Calculations on Ni2HgSn (space group P-6m2) with PET-OMat-S (machine-learned potential) yield a G_Hill of 45.21 GPa, a Young's modulus (Voigt–Reuss–Hill average) of 118.9 GPa, a c11 of 159.2 GPa, a c12 of 85.42 GPa, a c13 of 69.33 GPa and a c33 of 199.3 GPa.